We ran a mean-field microkinetic model on rev-vdW-DF2 (worse than guessing on published processes) on thermal ALD of molybdenum films on Mo(110) from Mo(C6H6)(CO)3, with CH3CH(CH3)OH as the second reactant (doses: 10 Pa for 2 s then 100 Pa for 10 s, with 5 s purges) (remark: this model missed its lab check; the model has no sink for the precursor's carbon, so any that stays limits growth; no growth of Mo, with solid C favoured; that may be false, as this functional puts deposition too far uphill) and found that its net Mo growth per cycle (200 °C) is 0.0056 atoms/nm² and its net Mo growth per cycle (300 °C) is 0.013 atoms/nm².